DFT results

Task: estimate the rev-vdW-DF2 result for the COH/Ni(111) adsorption system (remark: this method missed its lab check).
Answer: formation energy (gas-phase references: CH4, H2O, H2) 1.21 eV

Task: estimate the r2SCAN+rVV10//rev-vdW-DF2 result for the SiH3/Ru(10-15) adsorption system (remark: the same calculation in rev-vdW-DF2 missed its lab check; some starts fell apart, so it may be short-lived).
Answer: formation energy relative to SiH4(g) and H2(g) -2.77 eV

Task: estimate the r2SCAN+rVV10//rev-vdW-DF2 result for CH3CHC on Si-terminated TiSi(210) (b < c < a setting) (remark: the same calculation in rev-vdW-DF2 missed its lab check).
Answer: formation energy relative to CH4(g) and H2(g) 3.06 eV

Task: estimate the RPBE//rev-vdW-DF2 result for the CCHCO/Ir(111) adsorption system (remark: the same calculation in rev-vdW-DF2 missed its lab check).
Answer: formation energy (gas-phase references: CH4, H2O, H2) 4.65 eV

Q: What does optB88-vdW//rev-vdW-DF2 give for Rh(CH3C(O)CHC(CH2)O)(CO)2* on Rh(211) (remark: the same calculation in rev-vdW-DF2 missed its lab check)?
A: The formation energy w.r.t. Rh(s) + CH4(g) + H2O(g) + H2(g) is 5.62 eV.

Q: What does HISS give for chlorine incorporated in place of oxygen in an amorphous oxide of In, Ga and Zn in the atomic ratio 1:3:6 (fourfold-coordinated O site, originally 1.85 Å from Ga, 1.96 and 2.05 Å from two Zn, 2.63 Å from In, Fermi level at the bottom of the conduction band, ½Cl2 and ½O2 as references) (remark: a learned potential made the glass; not checked against measurements; one site in one model)?
A: The formation energy in charge state +1 is 2.27 eV and the formation energy in charge state -1 is 3.17 eV.

Q: What does optB88-vdW//rev-vdW-DF2 give for SiCl2N(CH3)2 adsorbed on the Si-terminated TaSi2(10-12) surface (remark: the same calculation in rev-vdW-DF2 missed its lab check)?
A: The formation energy relative to CH4(g), NH3(g), SiH4(g), HCl(g) and H2(g) is -1.98 eV.

Q: What does HISS give for interstitial O in a non-crystalline In-Ga-Zn mixed oxide (In:Ga:Zn = 5:1:6 by moles of metal) (average over sites, Fermi energy at the conduction band bottom, with respect to ½O2) (remark: a learned potential made the glass; not checked against measurements, and a related check on crystals missed)?
A: The formation energy in charge state 0 is 0.70 eV and the formation energy in charge state -2 is -1.52 eV.